Simulation summary

tetragonal Mg2CdZn2S5 (I-4m2), electron carriers by r²SCAN + spin-orbit coupling => Seebeck coefficient at 300 K (doping 1e+18 per cm³) -307 μV/K, Seebeck coefficient at 300 K (doping 1e+19 per cm³) -131 μV/K, Seebeck coefficient at 300 K (doping 1e+20 per cm³) -35 μV/K
chalcopyrite MgSnAs2 (I-42d) by r²SCAN+rVV10 and r²SCAN => largest shear thickness coupling k2 0.2 %, largest clamped film e31f 0.09 C/m², largest harvesting figure 0.1 GPa
monoclinic Hf2ZrSe6 (C2/m) by HSE06 + spin-orbit coupling => undoped Seebeck coefficient (600 K) 10 μV/K, undoped Seebeck coefficient (900 K) -27 μV/K
tetragonal TmMgSn (I4/mmm) by r²SCAN + spin-orbit coupling (remark: The undoped crystal's own electrons and holes change the coefficient by 10 μV/K or more up to 10²⁰ per cm³ at 300 K, up to 10²¹ at 600 K and up to 10²¹ at 900 K, and the second set's often at heavier doping and lower temperature too. Those values hang on the overlap, and on giving electrons and holes the same relaxation time. r2SCAN can close a real gap. In the DFT code and without spin-orbit coupling, HSE06 gives these bands no gap) => undoped Seebeck coefficient (300 K) 5 μV/K, undoped Seebeck coefficient (600 K) 4 μV/K, undoped Seebeck coefficient (900 K) 3 μV/K